DFT results

When O2 on O-covered Ru(0001) (θ_O = 3/4 ML) is calculated with r²SCAN (VASP), the O2 dissociation barrier is 0.39 eV, the O2 dissociative adsorption energy is -3.27 eV and the work function before O2 arrives is 6.41 eV.

We ran r²SCAN (CP2K, on a learned potential's structure) on Li hopping along O-Si⁴⁺-P(for O) in amorphous SiO2, model E (around 20: Si-O-Si 120° and 127°) and found that its energy change in the hop is -0.198 eV and its migration barrier is 0.534 eV.

When Cu Σ3(112) GB + V_Cu (tight site, 2× cell) is calculated with LDA (CP2K, on a learned potential's structure), the specific resistance is 0.172 fΩ m².

When In_Si at the a-Ti0.50Si0.50/Si contact (plane 2, site 1, 4 Si neighbours, sample 19) is calculated with a tunnelling model on r²SCAN (VASP, relaxed, spin orbit: False), the log10 of the contact resistivity in Ω cm² is -8.90.

When the Ru (10-11) GB co-doped with O (interstitial position 1) and S (large-volume substitutional position) is calculated with PET-MAD (a learned potential), the segregation energy per defect is -1.16 eV, the boundary energy is -2.41 J/m² and the excess volume is 1.83 Å.

When B hopping along O-Si⁴⁺-O at a Si(001)/SiO2 interface, model A (around 1: Si-O-Si 118° and 132°) is calculated with PET-MAD (a learned potential), the formation energy relative to the atom in crystalline Si is 3.53 eV and the energy change in the hop is -0.896 eV.

We ran PET-MAD (a learned potential) on oxygen on Pd(111) at +5% strain and found that its O adsorption energy at 1/4 ML is -2.47 eV, its O adsorption energy from 1/4 to 1/2 ML is -1.94 eV, its O adsorption energy from 1/2 to 1 ML is -0.743 eV and its upright O vibration at 1/4 ML is 397 cm⁻¹.

We ran ωB97M-V (PySCF, basis: def2-TZVPD, spin orbit: False) on ClH2Si–F bond activation via GaH insertion and found that its insertion barrier is 63.42 kJ/mol and its reaction energy is -31.42 kJ/mol.

We ran OrbMol (a learned potential, on PBE0 structures) on H3Si–F bond activation via SiHCl insertion and found that its insertion barrier is 24.65 kJ/mol and its reaction energy is -183.12 kJ/mol.

When Si hopping along O-Ge(for Si⁴⁺)-CH2(for O) at a Si(111)/SiO2 interface, model A (around 16: Si-O-Si 139° and 152°) is calculated with r²SCAN (VASP, relaxed, mesh: 3), the formation energy relative to the atom in crystalline Si is 2.94 eV and the energy change in the hop is 0.372 eV.

When O/Re(0001) (ε = +3%) is calculated with r²SCAN (VASP, free layers: 2, layers: 6), the O adsorption energy at 1/4 ML is -4.04 eV, the O adsorption energy from 1/4 to 1/2 ML is -3.88 eV, the change in work function at 1/4 ML is 0.02 eV and the upright O vibration at 1/4 ML is 525 cm⁻¹.

We ran PET-MAD (a learned potential, unrelaxed) on Se_Si at the a-Ti0.50Si0.50/Si contact (plane 2, site 2, 4 Si neighbours, sample 10) and found that its segregation energy from the bulk is -0.491 eV.

We ran PET-MAD (a learned potential) on a (10-13) grain boundary in Ru with S substituted at the small-volume site and found that its segregation energy per defect is -0.23 eV, its boundary energy is 0.457 J/m² and its excess volume is 0.655 Å.

When a (21-30) grain boundary in Ru with C at interstitial site 1, in a 2-fold supercell is calculated with LDA (SIESTA, unrelaxed, minimal basis), the specific resistance is 0.4289 fΩ m².

When the insertion Si(OH)(NH2) + H3Ge–NH2 → H3Ge–Si(OH)(NH2)–NH2 is calculated with OrbMol (a learned potential, on PBE0 structures), the binding energy of the complex is 27.78 kJ/mol, the insertion barrier is 17.58 kJ/mol and the reaction energy is -188.93 kJ/mol.

We ran MP2 (PySCF) on CF2 inserting at F2Si in an F-capped Si2O2 ring and found that its barrier is 0.017 eV and its reaction energy is -1.849 eV.

We ran PET-MAD (a learned potential) on O/Al(111) (ε = +0.8%) and found that its O adsorption energy at 1/4 ML is -5.42 eV, its O adsorption energy from 1/4 to 1/2 ML is -5.73 eV, its O adsorption energy from 1/2 to 1 ML is -6.13 eV and its upright O vibration at 1/4 ML is 387 cm⁻¹.

When H hopping along Si⁰-Si²⁺-CH2(for O) at a Si(110)/SiO2 interface, model H (entry 20: Si-Si 2.40 Å, Si-O-Si 129°) at +3.0% strain is calculated with HSE06 (CP2K, on a learned potential's structure), the energy change in the hop is 0.705 eV and the migration barrier is 1.82 eV.

When Co Σ9(114) GB (structure 2) + 2F_i (sites 1 and 3) is calculated with PET-OMATPES (a learned potential), the segregation energy per defect is -2.22 eV, the boundary energy is -1.51 J/m² and the excess volume is 1.04 Å.

When P_Si at the a-Ti0.50Si0.50/Si contact (sample 17, plane 2, site 4, neighbours: 3 Ti, 3 Si) is calculated with HSE06+SOC (our DFT code), the segregation energy from the bulk is -0.584 eV and the shift of the electron barrier is -0.176 eV.

When C hopping along Si²⁺-O-Si²⁺ at a Si(001)/SiO2 interface, model B (across 12: Si-O-Si 142°) at +4.0% strain is calculated with PET-MAD (a learned potential), the formation energy relative to the atom in crystalline Si is 3.67 eV and the energy change in the hop is 0.0808 eV.

We ran PET-MAD (a learned potential) on O hopping along Ge(for Si⁴⁺)-CH2(for O)-Si⁴⁺ in amorphous SiO2 with an oxygen vacancy (across 43: Si-O-Si 158°) and found that its energy change in the hop is -0.679 eV and its migration barrier is 1.87 eV.

We ran a tunnelling model on r²SCAN (VASP, relaxed) on substitutional Ga on Ge site 24 (7 Ti neighbors) in the amorphous Ti0.50(Si,Ge)0.50 contact layer on Si0.5Ge0.5 (wide sample 6) and found that its log10 of the contact resistivity in Ω cm² is -9.16.

When As_Ge at the a-Ti0.50Ge0.50/Ge contact (plane 4, site 1, 4 Ge neighbours, sample 2) is calculated with r²SCAN (VASP, relaxed), the segregation energy from the bulk is -0.412 eV, the shift of the electron barrier is -0.586 eV and the volume added by the dopant is 4.53 Å³.